First-principles data

DFT-r2SCAN run on Ca6Ag3Sn5 (space group Cm) finished: closest Ag–Sn contact distance = 2.76 Å, smallest silver–silver separation d_min = 2.78 Å, smallest tin–tin separation d_min = 2.89 Å, closest Ca–Ag contact distance = 3.17 Å, closest Ca–Sn contact distance = 3.23 Å
r²SCAN+rVV10 run on Cs2TlCeSe4 (space group P2/m) finished: closest Tl–Se contact distance = 2.91 Å, closest Ce–Se contact distance = 2.93 Å, closest Cs–Se contact distance = 3.55 Å